Calculated properties

We ran PBEsol on Cu2ZnHfSe4 (I-42m) (at 4 GPa) and found that its volume is 21.3 Å³ per atom.